{"formula": "cubic Mn2NTi4", "sg": "Fd-3m, No. 227", "xc": "r2SCAN", "bulk modulus B [GPa]": 122}